Computed values

We ran r2SCAN meta-GGA on Cd3TeS2 (Cc) and found that its magnetization M is 0.0 Bohr magnetons per atom.

We ran r2SCAN meta-GGA on Cu3TaSe3S (R3m) and found that its magnetization M is 0.0 Bohr magnetons per atom.

When Sc2NiSi (P21/m) is calculated with r2SCAN meta-GGA, the theoretical E_g is 0.0 eV.

We ran HSE06 hybrid DFT on SrBi2O6 (P-31m) and found that its theoretical smallest direct band-gap energy E_g,dir is 3.05 eV, its density ρ is 6.97 g cm⁻³ and its ΔE vs. competing phases is 24 meV atom⁻¹.

When ThOSe (thorium oxyselenide) (P4/nmm) is calculated with DD-r2SCANH with spin-orbit coupling, the energy by which the lowest direct gap exceeds the band gap with the DD-r2SCANH functional is 0.00 eV.

When Nb4SiSb2 (I4/mcm) is calculated with r2SCAN+rVV10, the plasma frequency along the a axis is 2.69 eV, the plasma frequency along the b axis is 2.69 eV, the plasma frequency along the c axis is 3.83 eV and the ω_p (maximum over directions) is 3.83 eV.

We ran r2SCAN meta-GGA on Li2V4O11 (C2) and found that its electronic part of the relative permittivity at the r²SCAN level is 5.21.

When Ba2LaRuO6 (C2/m) is calculated with HSE06, on the structure from r2SCAN, of the electrons alone, at long wavelengths, the n_max − n_min is 0.011 and the RI is 2.234.